First-principles data

compound	system	method	remark	area-normalised count of contacts from film oxygen to electrode platinum [per nm²]	shortest O(film)–Pt(electrode) distance [Å]	average O(film)–Pt(electrode) bond length [Å]	area-normalised count of contacts from film hafnium to electrode platinum [per nm²]	shortest Hf(film)–Pt(electrode) distance [Å]	average Hf(film)–Pt(electrode) bond length [Å]
Pt(001)/P4mm-PbTiO₃(001)/Pt(001) junction in short circuit	17 cation planes thick, ending in TiO2, fcc Pt strained to fit the film, abrupt single-domain model, with Hf in place of all the outermost cations at its top interface, polarized away from the top interface, at the interface that the polarization points away from	r2SCAN+rVV10	not checked against measurements	13.3	2.09	2.09	26.6	3.26	3.26